With DFT (r2SCAN), we obtain for LiO₄Ti₃ (Cmmm) (at a pressure of 20 GPa) an a-axis lattice constant of 5.835 Å, a b lattice parameter of 8.035 Å, a unit cell dimension c of 2.861 Å, a theoretical density of 5.313 g/cm3, a mean nearest-neighbour distance of 1.976 Å and a d_min(O–first shell) of 1.903 Å.
With DFT (PBEsol), we obtain for In₃Mg (Pm-3m) a formation energy of -0.07 eV per atom.
With revTPSS, we obtain for GeO₄Si (Cmmm) an average volume per atom of 8.8 A^3/atom.
With DFT (r2SCAN), we obtain for MnP-type NiSi (at a pressure of 12 GPa) a density of states N(E) averaged over approximately E_F ± 0.2 eV of 0.231 states/eV per atom.
Calculations on layered hexagonal AlN (P6₃/mmc) with DFT (r2SCAN) yield a calculated energy gap of 3.69 eV. When AlN (2H, P63mc) is measured, the band gap is 6.2 eV (direct).
With DFT (PBEsol), we obtain for SnHfO4 (Cmmm) an average volume per atom of 12.3 A^3/atom.
Calculations on CuGdSn (P6₃mc) (-1% [1-100] uniaxial strain) with DFT (PBE) (remark: doubtful) yield a density of states N(E) averaged over approximately E_F ± 0.2 eV of 0.177 states/eV per atom and a spin polarization near the Fermi level of 19.89 %.
Calculations on In3GaSb4 (R3m) (+2.25% uniaxial strain along [0001]) with PET-MAD-S 1.6 (machine-learned potential) yield a strain energy of 3.801 meV/atom and an axial stress under uniaxial loading (tensile positive) of 1.628 GPa.
With DFT (PBEsol), we obtain for Ga₃InO₆ (R3) (ε = +1.5% along [0001], all other strain components zero) a strain energy of 1.615 meV/atom and an axial stress under uniaxial loading (tensile positive) of 4.294 GPa.
With DFT (PBE), we obtain for Bi₂BrNdO₄ (P4/mmm) (remark: doubtful) a density of states N(E) averaged over approximately E_F ± 0.2 eV of 0.125 states/eV per atom and a spin polarization near the Fermi level of 83.51 %.
With DFT (LDA), we obtain for Re3B (Cmcm) a density of states N(E) averaged over approximately E_F ± 0.2 eV of 0.570 states/eV per atom.
Calculations on InSnSr (Pnma) with MACE-MPA-0 (machine-learned potential) yield a B_0 of 33 GPa.